At the optB88-vdW level, Pd<sub>Ru</sub> in RuGe (space group No. 221) (substitution level 1/16) (remark: doubtful: it includes the strain energy of another functional's geometry) shows a ΔE<sub>sub</sub> of 0.03 eV. At the PBEsol level, NaMoO<sub>2</sub> (space group No. 166) shows a density of states within about 0.2 eV of the Fermi energy of 0.263 states/eV per atom and an average band velocity magnitude at E<sub>F</sub> of 6.328 10⁵ m/s. At the HSE06 level, Cu<sub>Mg</sub> in MgPbO<sub>3</sub> (space group No. 161) (substitution level 1/8) (remark: doubtful: the moment doesn't fit the electron count, so bands are partly filled on this k-mesh) shows a calculated width of the largest electronic gap close to E<sub>F</sub> of 1.716 eV, a calculated HOMO-LUMO energy gap ΔE<sub>HL</sub> of 0.000 eV, a total magnetization of the cell of 1.25 μB and a maximum atom-resolved spin moment of 0.842 μB. At the PBE level, a (11-20) film of InAlP2 (about 8 Å thick ({110} on the underlying cubic axes)) shows an electron affinity χ of 4.02 eV. According to LAK, the LaCuOSe(1 0 0) surface (space group No. 129) (film thickness 4.0 Å) (remark: doubtful: it includes the strain energy of another functional's geometry) has a surface formation energy of 0.70 J m-2. At the PET-MAD-S 1.6 (machine-learned potential) level, Sn<sub>As</sub> in Al<sub>2</sub>SbAs (space group No. 115) (substitution level 1/8) shows a ΔE<sub>sub</sub> of 2.07 eV. At the vdW-DF-cx level, Cd substituting for Tl in L12 LaTl3 (space group Pm-3m) (1 in 24) shows a density of states within about 0.4 eV of the Fermi energy of 0.437 states/eV per atom. According to MACE-MPA-0 (machine-learned potential), neutral V<sub>Si</sub> (site 4 of 4) in SiGe (space group No. 1) (32-atom simulation cell, Si-rich chemical potentials) has a formation enthalpy of 1.93 eV. At the PBEsol level, Hf3CN2 (space group P6322) shows a density of states within about 0.4 eV of the Fermi energy of 0.274 states/eV per atom. At the PET-OMat-S (machine-learned potential) level, a neutral S vacancy in Hg2STe (space group P63mc) (32-atom cell, from the pure elements) shows a formation enthalpy of 0.73 eV. At the LDA level, a thin film exposing the (100) face of NbAl<sub>3</sub> (approx. thickness 8 Å, Ni instead of the outermost Al) shows a density of states within about 0.2 eV of the Fermi energy of 1.050 states/eV per atom. At the PBE level, Sr<sub>2</sub>TiSnO<sub>6</sub> (space group No. 87) shows a formation enthalpy of -2.68 eV atom⁻¹. According to LDA, an ultrathin sheet of ZrTe<sub>2</sub> (space group No. 164) (2L) has a workfunction of 5.13 eV. At the LDA level, neutral Se<sub>Sb</sub> (next to 3 Se and 3 Te) in BiSb<sub>3</sub>Se<sub>3</sub>Te<sub>3</sub> (space group No. 1) (30-atom cell, chemical potentials of the pure elements) shows a formation enthalpy of 1.07 eV. According to RPBE, a (100) film of TaAs (about 9 Å thick, with P for the outermost As) has a density of states within about 0.2 eV of the Fermi energy of 0.563 states/eV per atom. According to LDA, an ultrathin sheet of Sn<sub>2</sub>Pt<sub>2</sub>Se<sub>7</sub>S (remark: doubtful: the reference from which the result counts may be unsound) has an electron affinity χ of 4.83 eV. At the PBE level, the Cd<sub>5</sub>Se<sub>3</sub>Te<sub>2</sub>(1 0 0) surface (space group No. 44) (film thickness 6.8 Å) shows an electron affinity χ of 4.05 eV. According to PBE, NaCuAs (space group No. 194) has a formation enthalpy of -0.21 eV atom⁻¹. According to PBEsol, a (110) film of Al (about 10 Å thick, with Ni for the outermost Al) has a density of states within about 0.2 eV of the Fermi energy of 0.497 states/eV per atom. According to PBE, YPb<sub>3</sub> (space group No. 221) has a calculated band gap of 0.00 eV. When YPb3 (Pm-3m) is measured, the band gap is 0 eV (L1_2, a metal, no gap). According to MACE-MPA-0 (machine-learned potential), Ga<sub>2</sub>TaNbO<sub>8</sub> (space group No. 122) has a bulk modulus K of 170 GPa. According to HSE06@PBE, the GeSi<sub>5</sub>(11-20) surface (space group No. 156) (H-capped slab of thickness 3.9 Å) has a valence band maximum below the vacuum level of 5.52 eV. At the optB88-vdW level, a sheet of MoReS4 (space group Cm) (1 layer) shows a workfunction of 4.76 eV. According to PBE, Cl<sub>S</sub> (next to 5 Pb and 1 Sn) in Pb<sub>5</sub>SnS<sub>3</sub>Se<sub>3</sub> (space group No. 1) (substitution level 1/6) (remark: doubtful: it includes the strain energy of another functional's geometry) has a ΔE<sub>sub</sub> of -0.29 eV. At the PBEsol level, the ZrTiSi<sub>4</sub>(0 1 0) surface (space group No. 59) (film thickness 5.4 Å) shows a workfunction of 4.25 eV. According to PBEsol, Al4AsP3 (space group P-43m) has a harmonic mean of the directional hole effective masses of 0.304 m_e. According to MACE-MPA-0 (machine-learned potential), neutral V<sub>Ta</sub> (next to 3 S and 3 Se) in Ta<sub>2</sub>Mo<sub>2</sub>SSe<sub>7</sub> (space group No. 156) (36-atom cell, chemical potentials of the pure elements) (remark: doubtful: it includes the strain energy of another functional's geometry) has a formation enthalpy of 3.78 eV. According to r²SCAN, an ultrathin sheet of Cr<sub>2</sub>MoS<sub>6</sub> (space group No. 12) (2L) has a density of states within about 0.2 eV of the Fermi energy of 0.472 states/eV per atom, a spin polarization ratio near the Fermi energy of 26.95 % and a maximum atom-resolved spin moment of 1.845 μB. According to PBE, the CuNi<sub>3</sub>Sn<sub>2</sub>(0 0 1) surface (space group No. 71) (film thickness 12.8 Å) has a density of states within about 0.2 eV of the Fermi energy of 0.748 states/eV per atom. At the PET-MAD-S 1.6 (machine-learned potential) level, the (110) surface of NiCuAl2 (space group P4/mmm) (4.1 Å film) shows a surface formation energy of 1.46 J m-2. According to r²SCAN+D4, ZnCd<sub>5</sub>Te<sub>6</sub> (space group No. 157) has a calculated width of the largest electronic gap close to E<sub>F</sub> of 1.394 eV and a calculated HOMO-LUMO energy gap ΔE<sub>HL</sub> of 1.394 eV. At the PBE level, the (001) surface of Nb3N5 (space group Cmcm) (15.5 Å film) shows a valence band maximum below the vacuum level of 4.72 eV.